DFT results

With r2SCAN, we obtain for Ti<sub>3</sub>GaO(130) surface (Cmcm, orthorhombic) a surface energy of 1.68 J/m².

Calculations on CuAu-I GaAlAs<sub>2</sub> with perturbation theory (r2SCAN) yield an electronic permittivity, as AMSET was given it of 9.7.

With r2SCAN+U, we obtain for CaAu<sub>2</sub>O<sub>4</sub> (I4<sub>1</sub>/a, tetragonal) a bulk modulus of 114 GPa.

With r2SCAN, we obtain for InGa3O6 (R3) a net moment of 0.00 μB per atom.

With r2SCAN, we obtain for LaIr<sub>2</sub>As<sub>2</sub> (P4/nmm, tetragonal) a field gradient Vzz at As of -5.69 10²¹ V/m², an asymmetry η of the gradient at As of 0.00, a quadrupole resonance frequency of ⁷⁵As of 21.4 MHz and a quadrupole coupling of ⁷⁵As of 42.8 MHz.

With r2SCAN+U, we obtain for Co<sub>3</sub>Al<sub>2</sub>Si<sub>3</sub>O<sub>12</sub> (Ia-3d, cubic) (remark: without LO-TO splitting) a top optical phonon of 1039 cm⁻¹.

With r2SCAN, we obtain for Nb2AuAl3 (P4/mmm) a volume of 16.5 Å³ per atom.

With DD-r2SCANH with spin-orbit coupling, we obtain for Ba<sub>2</sub>YGaTe<sub>5</sub> (Cmc2<sub>1</sub>, orthorhombic) an excess of the least direct gap over the band gap by DD-r2SCANH of 0.00 eV.

With r2SCAN, we obtain for Sc4Te3 (I-43d) a volume of 23.1 Å³ per atom.

With G0W0@r2SCAN, we obtain for NaInGeSe<sub>4</sub> (P2<sub>1</sub>/c, monoclinic) a calculated excess of the least direct gap over the band gap by G0W0, before the exciton of 0.00 eV.

With HSE06 with spin-orbit coupling where it matters, averaged at 300 K, over all directions, we obtain for germanium disulfide (I-42d, tetragonal) a mean hole mass in HSE06 of 0.99 mₑ.

Calculations on moganite (silica) with r2SCAN yield a density of 2.63 g/cm³, an energy above competing phases of -388 meV/atom and a cohesive energy of 6.47 eV/atom. Measurements on SiO2 (phase not stated) find a cohesive energy of 6.25 eV per atom (from heats of formation and atomization). Measurements on SiO2 (α tridymite, C2/c) find a density of 2270 kg/m³.